Calculations on Ca₂CdAg (space group #123) with LDA yield a calculated band gap of 0.00 eV.

With LDA, we obtain for a (010)-oriented surface of SrBiO₂Br (space group #11) (10.6 Å thick) an electron affinity of 2.50 eV.

Calculations on the neutral lithium interstitial (Liᵢ) in Hf₂SeTe₃ (space group #164) (36-atom cell, chemical potentials of the pure elements) with r2SCAN+SOC (remark: doubtful: it includes the strain energy of another functional's geometry) yield a formation energy of -1.27 eV.

With r2SCAN+D3(BJ), we obtain for a (100)-oriented surface of La₂NTe (space group #129) (9.4 Å thick) (remark: doubtful: it includes the strain energy of another functional's geometry) a surface energy of 0.84 J/m2.

With AM05, we obtain for Ta10CuPd (space group P-1) (remark: doubtful: it includes the strain energy of another functional's geometry) an energy of mixing from Ta5Cu and Ta5Pd in the C2/m structure of 5.641 meV/atom.

Calculations on a (001)-oriented surface of Pd₄P (space group #88) (5.6 Å thick) with HSE yield a calculated band gap of 0.00 eV.

Calculations on a (112̄0)-oriented surface of KNaHg₂Br₆ (space group #148) (14.2 Å thick) with HSE yield a calculated band gap of 3.64 eV.

With r²SCAN, we obtain for aluminum at the iron position (Al_Fe) (next to 8 Fe) in D03 Fe₃Ge (substituted fraction x = 1/24) a substitution energy of 0.59 eV.

Calculations on a neutral N interstitial in Mg3HfTi2N6 (space group C2/m) (48-atom cell) with r2SCAN+rVV10 yield a calculated widest gap near the Fermi level of 0.427 eV and a calculated gap between filled and empty levels of 0.427 eV.

With HSE, we obtain for a (010) film of AcLaS4 (about 8 Å thick (on the ordered crystal's own axes), with Y for the outermost Ac) an electron affinity of 2.99 eV.

With r²SCAN, we obtain for V₄W₅ (space group #12) a formation energy of -0.09 eV/atom.

Calculations on gallium at the silicon position (Ga_Si) in YMn₂Si₂ (space group #139) (doped with 5.56% gallium) with PBEsol+DMFT yield a largest lasting moment of a d shell in the paramagnet of 2.022 μB and a largest instantaneous moment of a d shell of 2.659 μB.

With HSE, we obtain for a neutral Te interstitial in Hf6NiTe2 (space group P31m) (27-atom cell, from the pure elements) (remark: doubtful: it includes the strain energy of another functional's geometry) a formation energy of 2.95 eV.

Calculations on a (101̄0)-oriented surface of LuCuIn (space group #189) (6.3 Å thick) with HSE (remark: doubtful: it includes the strain energy of another functional's geometry) yield a surface energy of 1.48 J/m2.

With PET-OMat-S (machine-learned potential), we obtain for gold at the aluminum position (Au_Al) (site 2 of 2) in D022 vanadium trialuminide (space group #139) (substituted fraction x = 1/27) a substitution energy of -0.13 eV.

With MACE-MPA-0 (machine-learned potential), we obtain for GeSi₂ (space group #53) a volume of 21.3 Å³/atom.